Computed values

fluorinated monoclinic ZrO2(-111), with 18.0 F per nm², ligand transfer F* + SiHCl(CH3)2 → Cl* + SiHF(CH3)2, which hands Cl to a top Zr atom (originally bonded to 5 F and 3 O), 1.33 nm² cell by r2SCAN+rVV10 (remark: the ligand ends on another atom; the starting site has a lower form; the surface is metastable, as it has a lower form) → zero-point correction to ΔE<sub>r</sub>, non-interacting reactants to non-interacting products 0.00 eV
bare C54-TiSi2(001), etch step CCl4(g) → CCl (on 2 Si and 1 Ti) + Cl (on 1 Si and 1 Ti) + 2 Cl (each on 1 Ti) (CCl4 breaking its C-Cl bond), 1.57 nm² surface cell by r2SCAN+rVV10 (remark: the surface is metastable, as it has a lower form) → ΔZPE of reaction (separated reactants → product) -0.03 eV
otherwise H-saturated Si(111), reaction I* + H* → HI(g) (recombinative desorption) at two neighbouring top atoms (Si-I and Si-H), 1.15 nm² surface cell by r2SCAN+rVV10 → change in zero-point energy on reaction to the separated products -0.10 eV
(100)-(2×1) Si<sub>0.5</sub>Ge<sub>0.5</sub> with one Cl on each dimer atom, etch step (*Ge)(*GeCl)(*Si)SiCl → the surface without it + SiCl2(g) (SiCl2 leaving, with its neighbour's Cl), 1.22 nm² surface cell by r2SCAN+rVV10 (remark: for the first to leave a perfect terrace; one random arrangement of the alloy; other bonds change too) → zero-point vibrational energy correction to the reaction energy, final state the separated products -0.09 eV